Calculated properties

Q: What does MACE-MPA-0 (machine-learned potential) give for PdPtS$_2$ in Pmmm (Pmmm site ordering, fraction of unlike pairs = 33%)?
A: The relative energy vs. Pmm2 ordering is 4.971 meV per atom.

Task: estimate the HSE06@PBE result for K$_6$Se$_4$Zn in P6$_3$mc.
Answer: computed smallest direct gap 2.547 eV